Q: What does GGA-PBE give for the (100) Nb1 O4 V1 surface in I-4m2 (7.7 Å thin film) (remark: doubtful: it includes the strain energy of another functional's geometry)?
A: The surface energy σ is 0.64 J m-2.

Task: estimate the GGA-PBEsol result for the (100) La1 Sb1 Te1 surface in P4/nmm (4.4 Å thin film).
Answer: surface energy σ 0.64 J m-2

Task: estimate the r²SCAN result for the (001) Ge2 Nb1 surface in I4/mmm (17.0 Å thin film) (remark: doubtful: it includes the strain energy of another functional's geometry).
Answer: surface energy σ 1.20 J m-2

Task: estimate the SevenNet-0 (machine-learned potential) result for the (10-10) Li1 Pt2 Sn1 surface in P6<sub>3</sub>/mmc (3.9 Å thin film).
Answer: surface energy σ 1.16 J m-2

Task: estimate the GGA-PBEsol result for the (11-20) S1 Se1 Sn2 surface in R-3m (6.2 Å thin film).
Answer: surface energy σ 0.55 J m-2

Task: estimate the PET-OMAD-S (machine-learned potential) result for the (100) Bi1 Cu1 O1 Te1 surface in P4/nmm (4.1 Å thin film).
Answer: surface energy σ 0.36 J m-2

Q: What does MACE-MPA-0 (machine-learned potential) give for the (10-10) Ga2 Ni1 Zn1 surface in P-3m1 (16.7 Å thin film)?
A: The surface energy σ is 0.76 J m-2.

Q: What does PET-MAD-S 1.6 (machine-learned potential) give for the (100) surface of Pb6S3Se2Te in C2/m (19.2 Å film)?
A: The surface energy σ is 0.36 J m-2.